DFT results

We ran optPBE-vdW on In on the Ge site in rhombohedral FeRuCrGe in R3m (on 1 of 8 sublattice sites) and found that its calculated highest occupied to lowest unoccupied eigenvalue gap is 0.000 eV.
We ran hybrid DFT (HSE06) on Gd on the Sc site (8-fold site) in hexagonal Sc$_{5}$Si$_{3}$ in P6$_{3}$/mcm (on 1 of 20 sublattice sites) (remark: doubtful: it includes the strain energy of another functional's geometry) and found that its substitution energy E$_{sub}$ is 0.82 eV.